r²SCAN predicts that BaNb₄O₆ (space group P4/mmm) has a logarithmic mean energy of the phonons that couple in r2SCAN of 29.5 meV and a product of λ and the phonons' mean square energy in r2SCAN of 352 meV². r²SCAN predicts that YCoGa3Ge (space group I4mm) has a logarithmic mean energy of the phonons that couple in r2SCAN of 13.4 meV and a product of λ and the phonons' mean square energy in r2SCAN of 94 meV². r²SCAN predicts that Ba4Nb4O11 (space group P4/mmm) has a logarithmic mean energy of the phonons that couple in r2SCAN of 34.6 meV and a product of λ and the phonons' mean square energy in r2SCAN of 380 meV². r²SCAN predicts that ZrMoN (space group P4/nmm) has a logarithmic mean energy of the phonons that couple in r2SCAN of 28.2 meV, a London penetration depth without defects in r2SCAN of 48 nm, a coherence length without defects in r2SCAN of 329 nm, a spread of the superconducting gap over the Fermi surface in r2SCAN of 75 % and a product of λ and the phonons' mean square energy in r2SCAN of 613 meV².